## ZnInGaO4 in R3m, Mn on Ga's site
DD-RSH-CAM results
remark: this charge state isn't settled
closest manganese–oxygen distance, charge state +4: 1.75 Å
off-centre displacement of the Mn atom at charge +4: 0.00 Å
closest manganese–oxygen distance, charge state 0: 1.90 Å
off-centre displacement of the Mn atom at charge 0: 0.00 Å

## pre-reaction complex for the gas-phase reaction CH3CH2SH + Si(O)(OSiH3)2 → Si(OH)(OSiH3)2(SCH2CH3), singlet; second reactant: a molecular model of a silanone, which is an Si=O; surface modeled: silica
r2SCAN-D4//ωB97X-D3(BJ) results
remark: not checked against measurements
enthalpy change from the free reactants at 298 K: -91.9 kJ/mol